With r2SCAN, we obtain for Y₂ZrAl₆ (P6/mmm) (on the lattice of Sc2ZrAl6) a mean nearest-neighbour (NN) spacing of 2.697 angstrom and an average Y-site bond length (14 nearest neighbors) of 3.050 angstrom.
With LDA, we obtain for RbKSeS (P3m1) a calculated min. direct gap of 1.041 eV.
With HSE06, we obtain for MgCd₂Zn₂Te₅ (R3m) a calculated min. direct gap of 1.695 eV.
Calculations on TiSiO4 (F-43m) (+3% biaxial strain in the (001) plane) with PBE0 yield a calculated band gap Eg of 6.27 eV.